First-principles data

With hybrid DFT (HSE06), we obtain for the selenium self-interstitial (Se_{i}) in BSe3Tl3 (P2_1/m, monoclinic) a (0/-2) defect level above the top of the valence band of 0.95 eV and a (0/-2) defect level below the bottom of the conduction band of 0.29 eV. Calculations on Co5Fe6WY (Imm2, orthorhombic) with r2SCAN + SOC yield an yttrium orbital moment m_orb for S ∥ a of -0.016 μ_B, a tungsten orbital moment m_orb for S ∥ a of 0.089 μ_B, an orbital moment μL of Y for b-axis magnetisation of -0.009 μ_B and an orbital moment μL of W for b-axis magnetisation of 0.067 μ_B. Calculations on La8O8SeTe3 (P4/mmm, tetragonal) with DFT (r2SCAN) yield a polaron-renormalized hole effective mass of 2.1 m₀. Calculations on Cl3FV2 (C2/m, monoclinic) with r2SCAN + SOC yield a MAE per unit volume of 0.040 MJ/m³ and a MAE of 0.016 meV per magnetic atom. Calculations on Mn2Te4Ti (C2/m, monoclinic) with r2SCAN + SOC yield a μ_orb of Mn (spins ∥ [0.38 0 1]) of 0.036 μ_B, a μ_orb of Ti (spins ∥ [0.38 0 1]) of -0.022 μ_B, an orbital moment μL of Mn for b-axis magnetisation of 0.034 μ_B and an orbital moment μL of Ti for b-axis magnetisation of -0.050 μ_B. With HSE06 + SOC, we obtain for CInTi2 MAX phase an undoped a-axis Seebeck coefficient at 300 K of 8 uV/K, an intrinsic Seebeck coefficient along the c axis at 300 K of 3 uV/K and an intrinsic Seebeck coefficient along the c axis at 600 K of -3 uV/K. With r2SCAN + SOC, we obtain for Bi2MgMnO6 (R3, rhombohedral) a MAE per unit volume of 0.090 MJ/m³ and a MAE of 0.067 meV per magnetic atom. Calculations on Ca2Ga3GeNi4 (P-4m2, tetragonal) with DFT (r2SCAN) yield an AU of 1.2.